Compound & Symmetry & Case & Theory & Remark & Result \\
\hline
TiTaGe2Si2 & F222, No. 22 & - & DFT (PBEsol) & without LO-TO splitting & top optical phonon 375 cm⁻¹ \\
NaCuSe & Cmme, No. 67 & -1% (001) biaxial strain & DD-r2SCANH & - & calculated band gap 3.49 eV \\
FeAlGe & P4/nmm, No. 129 & - & RPA@PBEsol & doubtful: it includes the strain energy of another functional's geometry & energy of formation -0.20 eV per atom \\
Ta2MnPt9 & P4/mmm, No. 123 & - & DFT (PBEsol) & - & elastic constant C13 206.6 GPa; elastic constant C33 377.6 GPa; elastic constant C44 143.4 GPa; largest spin moment on one atom 4.135 μB; Poisson's ratio (Hill average) 0.306; longitudinal speed of sound in a polycrystal 4.640 km/s \\
ordered In0.2Al0.8As0.8Sb0.2 & I-4m2, No. 119 & - & PET-OMat-S (machine-learned potential) & - & bulk modulus 59 GPa \\
Ba2CdS3 & Pnma, No. 62 & +3.6% shear deformation between [100] and [001] & HSE06@PBE & - & calculated smallest direct gap 3.034 eV \\
SrAu5Zn & I-4m2 & - & r2SCAN meta-GGA & - & density of states within about 0.2 eV of the Fermi level 0.352 states/eV per atom \\
Ta4FeP & P4/mcc & -2.4% biaxial strain in the (001) plane & r2SCAN meta-GGA & - & strain normal to the (001) plane 2.137 % \\
Ti3Nb2V2N7 & R3m, No. 160 & pressure: 5 GPa & r2SCAN meta-GGA & - & volume 9.5 Å³ per atom \\
PdGaBr6 & P-1 & - & r2SCAN meta-GGA & - & energy of formation -0.61 eV per atom \\
TaMoNiAl & F-43m, No. 216 & ε_[001] = -0.75%, uniaxial & TPSS & - & volume 14.6 Å³ per atom \\
CoRuP2 & P21/m & - & PBEsol+DMFT & - & largest lasting moment of a d shell in the paramagnet 0.088 μB; largest instantaneous moment of a d shell 1.425 μB; mass enhancement of the quasiparticles 1.177 \\
ordered HfGe0.5Si0.5O4 & I-4, No. 82 & +1% (001) biaxial strain & DFT (PBEsol) & - & volume 10.0 Å³ per atom \\
Mn5Pb2Al & I4/mmm, No. 139 & - & r2SCAN meta-GGA & doubtful & lowest optical phonon at the zone centre (negative if imaginary) -83.43 cm⁻¹ \\
V6AlSn & Pm-3, No. 200 & - & PBEsol+DMFT & - & largest lasting moment of a d shell in the paramagnet 0.439 μB; largest instantaneous moment of a d shell 1.947 μB; mass enhancement of the quasiparticles 1.430 \\
Ir2B3 & P63/mmc, No. 194 & - & r2SCAN meta-GGA & - & volume 10.2 Å³ per atom \\